Computed values

PBEsol gives Pb₂SiGe₃ (space group P3m1) a formation enthalpy of 0.29 eV per atom. PET-OMat-S (machine-learned potential) predicts that Zn₂MnGe₂ (space group Imm2) has a formation enthalpy of 0.16 eV per atom. PBE gives BaPtCd (space group P6̄m2) a formation enthalpy of -0.56 eV per atom. r2SCAN predicts that B33 CuZr has a formation enthalpy of -0.14 eV per atom. rVV10 predicts that GeSc4Te7 (space group P-3m1) has a formation enthalpy of -0.96 eV per atom. r2SCAN predicts that WMoSe₄ (space group P2₁/m) (remark: doubtful: it includes the strain energy of another functional's geometry) has a formation enthalpy of -0.56 eV per atom. PBE predicts that CaCo₉Cd₂ (space group P4/mbm) has a formation enthalpy of 0.10 eV per atom. MACE-MPA-0 (machine-learned potential) gives ZrSnSe₄ (space group Imma) a formation enthalpy of -0.80 eV per atom. PET-MAD-S 1.6 (machine-learned potential) gives Ga₃AlN₂As₂ (space group Cmm2) a formation enthalpy of -0.34 eV per atom. r2SCAN+rVV10 gives gamma-Ca2SiO4 (space group Pnma) (remark: doubtful: it includes the strain energy of another functional's geometry) a formation enthalpy of -3.40 eV per atom. In the lab, it shows a formation enthalpy of -2316.2 kJ/mol (olivine, 298.15 K). r2SCAN gives Zr₃GeO₈ (space group Pmmm) a formation enthalpy of -3.18 eV per atom. r2SCAN+rVV10 predicts that HfTaSiGe (space group Pmm2) (remark: doubtful: it includes the strain energy of another functional's geometry) has a formation enthalpy of -0.29 eV per atom. SCAN predicts that Ag₃Cl₂Br (space group Immm) (remark: doubtful: it includes the strain energy of another functional's geometry) has a formation enthalpy of -0.55 eV per atom. PET-OMat-S (machine-learned potential) gives CrWN₂ (space group R3̄m) (remark: not the ground state) a formation enthalpy of -0.20 eV per atom. PBE gives Mg3HgSTe3 (space group P3m1) a formation enthalpy of -0.78 eV per atom. r2SCAN predicts that Sr2Cu3O4Cl2 (space group I4/mmm) (remark: doubtful: it includes the strain energy of another functional's geometry) has a formation enthalpy of -1.74 eV per atom. LDA predicts that MgRuO3 (space group R-3) (remark: doubtful: it includes the strain energy of another functional's geometry) has a formation enthalpy of -1.96 eV per atom. PBE predicts that CoNiF₄ (space group Cmmm) (remark: doubtful: the run may have ended in a false, metastable or unconverged electronic or spin state) has a formation enthalpy of -1.70 eV per atom. PBEsol predicts that Mg₂SSe (space group P3m1) has a formation enthalpy of -1.31 eV per atom. r2SCAN predicts that Ca2ZrTiO6 (space group I4/m) (remark: doubtful: it includes the strain energy of another functional's geometry) has a formation enthalpy of -3.50 eV per atom. PBE predicts that Mo6PtAl (space group Pm-3) (remark: doubtful: it includes the strain energy of another functional's geometry) has a formation enthalpy of -0.18 eV per atom. LDA gives Na3LiS4 (space group P-3m1) a formation enthalpy of -0.94 eV per atom. RPBE predicts that HfTiN2 (space group P4/mmm) has a formation enthalpy of -1.75 eV per atom. PW91 predicts that ZrWN₂ (space group P6̄m2) (remark: doubtful: it includes the strain energy of another functional's geometry) has a formation enthalpy of -1.05 eV per atom.